Calculated properties

When the reaction Si-O + CH3OH → Si-OCH3 + H-O of one molecule with one Si-O bond in B/P co-doped amorphous silica (3 B and 2 P per 14 Si, Si$_{28}$B$_{6}$P$_{4}$O$_{75}$ supercell) (one bond selected for low product energy, r = 1.64 Å, CN(attacked Si) = 4 O, CN(leaving O) = 1 P + 1 Si, angle at the leaving atom 137°) is calculated with r2SCAN+rVV10 (remark: the glass is a bond-switching model), the calculated gap of the cell at Γ (before the molecule comes) is 5.61 eV, the calculated gap of the cell at Γ (with the molecule beside it, before it reacts) is 5.11 eV, the calculated gap of the cell at Γ (at the transition state) is 5.45 eV and the calculated gap of the cell at Γ (in the product) is 5.60 eV.

When the reaction SiH2I2* → SiH2I* + I* on Si-terminated tetragonal WSi2(112) precovered with 6.4 Br per nm² (1.24 nm² cell) is calculated with harmonic transition-state theory on rev-vdW-DF2 (remark: this method missed its lab check on clean surfaces' barriers; the layer has a lower arrangement that the search missed; the surface itself rearranges; the layer rearranges into a higher form than its reference, and a lower one may exist), the log10 of the reaction probability per collision from the gas (300 °C, if the layer doesn't block it) is -17.5.

When an In atom (bonded to 5 O; 3.50 Å from the defect) at interstitial H (charge -1; as H on metal; nearest metals Zn at 1.7 Å, Zn at 1.8 Å, Zn at 1.9 Å, Ga at 3.5 Å and In at 3.5 Å) in amorphous 2:1:3 indium-gallium-zinc oxide is calculated with LAK on r2SCAN geometries (remark: such values missed their lab check, which had only other elements; a learned potential made the glass; usually not the lowest form at this charge; includes a lasting rearrangement of the glass), the quadrupole coupling C_Q of ¹¹⁵In is 134 MHz.

When the removal of one surface atom as AgO(g) on initially bare Ag(111), after adsorbing 4.6 O per nm² (0.86 nm² cell) is calculated with rev-vdW-DF2//r2SCAN+rVV10 (remark: not checked against measurements; a rebuilt layer, which a real surface needn't reach; an upper bound), the removal energy (at the easiest site found, with any ligands taken from the surface) is 4.15 eV.

When ferroelectric orthorhombic (Pca2_1) Hf$_{0.5}$Zr$_{0.5}$O$_{2}$(111) sandwiched between short-circuited Ir(111) electrodes (6 cation planes thick, ordered alloy, fcc Ir strained to fit the film, abrupt single-domain model, polarization counted from cubic fluorite, with 1/2 H added for each outermost cation at its top interface, polarized toward the top interface, at the interface that the polarization points toward) is calculated with r2SCAN+rVV10 (remark: not checked against measurements), the areal density of contacts from the film's Zr to the electrode's Ir is 15.5 per nm², the shortest length of contacts from the film's Zr to the electrode's Ir is 2.92 Å, the mean length of contacts from the film's Zr to the electrode's Ir is 3.39 Å, the areal density of contacts from the film's Hf to the electrode's Ir is 13.3 per nm², the shortest length of contacts from the film's Hf to the electrode's Ir is 2.96 Å and the mean length of contacts from the film's Hf to the electrode's Ir is 3.39 Å.

We ran r²SCAN on the tin–nitrogen complex (SnC–NC) in C [Fd-3m] (defect charge of +1) (remark: such values missed their lab check; one k-point can split like atoms by about 0.3 eV) and found that its initial-state C 1s binding-energy shift from the perfect crystal (mean over 3 atoms 1.9 Å from the defect's centre) is 2.28 eV, its initial-state C 1s binding-energy shift from the perfect crystal (mean over 3 atoms 2.4 Å from the defect's centre) is -0.41 eV, its initial-state C 1s binding-energy shift from the perfect crystal (mean over 6 atoms 2.6 Å from the defect's centre) is 1.13 eV and its initial-state C 1s binding-energy shift from the perfect crystal (mean over 3 atoms 3.1 Å from the defect's centre) is 0.83 eV.

We ran HSE06 on r2SCAN geometries on a Ga atom (neighbours O at 1.86, 1.90, 1.99 and 2.11 Å; nearest metal Ga at 2.92 Å; 1.92 Å from the defect) with the most spin in its sphere at an O vacancy with one H 3.1 Å away (charge 0; as H on metal; the missing O was bonded to 1 In and 2 Ga; the metals nearest to the vacant site are Ga at 1.9 Å, Ga at 2.2 Å, In at 2.2 Å, Ga at 2.6 Å and Ga at 3.5 Å) in a-InGaO (In:Ga = 1:1) (remark: not checked against measurements; a learned potential made the glass; it may ionize in a larger cell; this method's Ga and In couplings were 30 to 70% too small in two measured radicals; the isotropic part lacks core polarization; this form is never the stable one in HSE06) and found that its isotropic ⁶⁹Ga hyperfine coupling is 1904 MHz, its principal ⁶⁹Ga hyperfine value (smallest in size) is 1846 MHz, its principal ⁶⁹Ga hyperfine value (middle in size) is 1849 MHz and its principal ⁶⁹Ga hyperfine value (largest in size) is 2017 MHz.

When osmium diffusion via vacancies in MoC [P-6m2] (occupying the Mo lattice site, associated with a missing Mo atom) is calculated with RPBE on r2SCAN geometries (remark: not checked against measurements; activation energies built on it missed their lab check), the migration barrier (along [001]) is 3.30 eV, the upper bound on the migration barrier (in all three dimensions) is 4.02 eV and the top of the highest hop in which the guest moves (above the lowest guest-vacancy pair) is 2.57 eV.

When the selenium–platinum complex (SeSi–PtSi) in c-Si (charge +2, atom: Si with 3 Si at 2.33 to 2.35 Å and 1 Se at 2.46 Å, 2.5 Å from the defect) is calculated with r2SCAN ΔSCF (remark: such values missed their lab check; one k-point can split like atoms by about 0.3 eV; the frozen core may make Si's shifts 10 to 20% too large), the core-level Si 2p binding-energy shift (relative to the perfect crystal) is 1.28 eV, the initial-state part of the Si 2p shift (relative to the perfect crystal) is 1.33 eV and the final-state (screening) part of the Si 2p shift (relative to the perfect crystal) is -0.05 eV.

We ran r2SCAN+rVV10 on an N atom (bonded to 2 C and Hf, and to Ga of the surface; N-C 1.49 to 1.50 Å, N-Hf 2.20 Å, N-surface Ga 2.02 Å) of intact adsorbed HfCp(NMe2)3 on bare β-Ga2O3(010) (coverage 0.73 per nm²) (remark: the surface is metastable, as it has a lower form; partly dissociated, with a bond stretched by over 18%; a bond of the surface opens) and found that its height above the adsorbate-free surface's top heavy atom is 1.7 Å.

When intact adsorbed HNEtMe on bare Mo(110) surface (surface coverage 0.89 nm⁻²) is calculated with r2SCAN on r2SCAN+rVV10 geometries, the work function with the adsorbate is 3.64 eV.

When the surface reaction TiF$_{4}$(ad) → TiF$_{3}$(ad) + F(ad) on the Si termination of C54-TiSi$_{2}$(111) in the presence of 10.3 preadsorbed Cl atoms per nm² (in-plane cell area 1.36 nm²) is calculated with harmonic transition-state theory on RPBE//rev-vdW-DF2 (remark: the surface itself rearranges; counts from the reactant's rearranged layer; the top may be too high, as its layer is in a higher form than the reactant's; may include a further rebuilding of the surface; a lower path, on which other bonds change too, may exist; only an estimate, as no saddle converged; may be too fast, as any rise to the separated fragments isn't counted), the log10 of the reaction probability per collision from the gas (300 °C, if the layer doesn't block it) is -38.2.

We ran r²SCAN on the hydrogen–zirconium complex (H$_{i}$–Zr$_{Al}$) in wurtzite AlN [P6$_{3}$mc] (charge -1, Cs symmetry, local vibrational mode: the highest of 3, mainly a stretch of Zr-H) and found that its isotope shift of the harmonic wavenumber (D in place of the defect's H) is -539.6 cm-1 and its harmonic H/D wavenumber ratio (D in place of the defect's H) is 1.404.

When AlAs [F-43m] (under [211] uniaxial tensile stress) is calculated with r²SCAN, the transverse strain (perpendicular to the load and to [01-1], at 1% tensile strain) is -0.1 %, the transverse strain (perpendicular to the load and to [01-1], at 2.5% tensile strain) is -0.4 %, the transverse strain (perpendicular to the load and to [01-1], at 5% tensile strain) is -0.9 %, the transverse strain (perpendicular to the load and to [01-1], at 7.5% tensile strain) is -1.4 %, the transverse strain (perpendicular to the load and to [01-1], at 10% tensile strain) is -1.9 % and the transverse strain (perpendicular to the load and to [01-1], at 12.5% tensile strain) is -2.4 %.

We ran one-shot HSE06 on r2SCAN+rVV10 orbitals and geometries on a free-standing (001) film of 6 cation layers cut from polar orthorhombic (Pca21) Hf0.5Zr0.5O2 (polar axis c, Hf and Zr in alternate planes, 1×2 cell, with 2 × (OH⁻ added on the positive face and H⁺ added on the negative face), doped with 2 Lu for Hf and 1 O vacancy per 53 Å² cell, dopants in the middle layers) (remark: not checked against measurements; sensitive to the arrangement of H; the k-mesh can miss a band edge; 4f levels left out) and found that its ionisation energy (polarization's positive face) is 7.57 eV, its ionisation energy (polarization's negative face) is 7.82 eV, its electron affinity (polarization's positive face) is 2.20 eV, its electron affinity (polarization's negative face) is 2.45 eV and its calculated band gap (counting any surface states) is 5.37 eV.

When a Zn atom (bonded to 4 O; 2.95 Å from the defect) at an O vacancy holding one H (charge +1; as H on metal; the missing O was bonded to 1 In and 2 Ga; nearest metals Ga at 1.8 Å, In at 2.3 Å, Zn at 2.8 Å, Zn at 2.8 Å and Zn at 3.1 Å) in amorphous In-Ga-Zn oxide (In:Ga:Zn = 1:2:1) is calculated with LAK on r2SCAN geometries (remark: such values missed their lab check; a learned potential made the glass), the quadrupole coupling C_Q of ⁶⁷Zn is 18.3 MHz.